DFT results

Formula & Space group & System & Functional & Remark & Result \\
\hline
D022 TaAl3 & I4/mmm & Re substituting for Al (site 1 of 2), 1 in 27 & vdW-DF3-opt1 & - & electronic density of states near the Fermi level (within about 0.4 eV) 0.317 states/eV per atom \\
CaIr$_{2}$Sn$_{2}$ & Cmme & Sr atom occupying a Ca lattice site, 1 out of 6 & r2SCAN meta-GGA & - & electronic density of states near the Fermi level (within about 0.4 eV) 0.452 states/eV per atom \\
La2NiGa10 & I4/mmm & - & GGA-PBEsol & - & electronic density of states near the Fermi level (within about 0.4 eV) 0.249 states/eV per atom \\
A15 Nb$_{3}$Si & Pm$\bar{3}$n & Ni atom occupying a Nb lattice site, 1 out of 24 & r2SCAN meta-GGA & - & electronic density of states near the Fermi level (within about 0.4 eV) 0.851 states/eV per atom \\
Ni2ZnSn3Pb & Cm & - & GGA-PBEsol & - & electronic density of states near the Fermi level (within about 0.4 eV) 0.404 states/eV per atom; G$_{H}$ 35.88 GPa; Hill-averaged Young's modulus 94.15 GPa; highest zone-center phonon frequency of the computed cell 217.5 cm-1; mixing enthalpy with respect to R$\bar{3}$m Ni$_{2}$ZnSn$_{4}$ and R$\bar{3}$m Ni$_{2}$ZnPb$_{4}$ 8.938 meV per atom; ν$_{VRH}$ 0.312 \\
Hf$_{5}$Te$_{4}$ & I4/m & Sb atom occupying a Hf lattice site (12-fold site), 1 out of 15 & HSE06 hybrid DFT & - & electronic density of states near the Fermi level (within about 0.4 eV) 0.426 states/eV per atom \\
NTiZr$_{2}$ & Immm & neutral Ti self-interstitial, periodic cell with 36 atoms & r2SCAN+SOC & - & electronic density of states near the Fermi level (within about 0.4 eV) 0.723 states/eV per atom \\
ScPd4ZnGa2 & Immm & - & r2SCAN meta-GGA & - & electronic density of states near the Fermi level (within about 0.4 eV) 0.350 states/eV per atom \\
B20 PtAl & P213 & Ir substituting for Pt, 1 in 16 & TM & - & electronic density of states near the Fermi level (within about 0.4 eV) 0.292 states/eV per atom \\
As$_{2}$La$_{6}$P$_{3}$Se & P$\bar{1}$ & Sn atom occupying an As lattice site, 1 out of 6 & r2SCAN+SOC & doubtful: the average over energy may be far from the value at the Fermi level itself, and can even change the other way & electronic density of states near the Fermi level (within about 0.4 eV) 0.210 states/eV per atom \\
MoNb$_{14}$Rh & P4/mmm & neutral vacancy on the Nb sublattice (site 2 of 5), periodic cell with 32 atoms & HSE06 hybrid DFT & - & electronic density of states near the Fermi level (within about 0.4 eV) 0.792 states/eV per atom \\
Pd$_{2}$SnSr$_{5}$ & Fmmm & Pb atom occupying a Sn lattice site, 1 out of 4 & SG4 & - & electronic density of states near the Fermi level (within about 0.4 eV) 0.562 states/eV per atom \\
Cu$_{2}$Pt$_{2}$Y & I4/mmm & neutral Pt on the Cu site, periodic cell with 25 atoms & r2SCAN+SOC & - & electronic density of states near the Fermi level (within about 0.4 eV) 0.340 states/eV per atom \\
Ca$_{2}$F$_{8}$Rh & C2/m & - & GGA-PBEsol & - & electronic density of states near the Fermi level (within about 0.4 eV) 0.356 states/eV per atom; spin polarisation near the Fermi level -68.48 %; G$_{H}$ 25.59 GPa; Hill-averaged Young's modulus 68.24 GPa; maximum atom-resolved spin moment 0.555 μ_B; ν$_{VRH}$ 0.333 \\
CoPt9Ni2 & P4/mmm & Pd substituting for Ni, 1 in 8 & r2SCAN meta-GGA & - & electronic density of states near the Fermi level (within about 0.4 eV) 1.056 states/eV per atom; spin polarisation near the Fermi level -31.24 %; net magnetic moment of the simulation cell (spin only) 23.56 μ_B; maximum atom-resolved spin moment 2.304 μ_B \\
Al$_{2}$Hf$_{2}$Ni$_{3}$Pd & P3m1 & neutral Pd self-interstitial, periodic cell with 32 atoms & r2SCAN+rVV10 & - & electronic density of states near the Fermi level (within about 0.4 eV) 0.505 states/eV per atom \\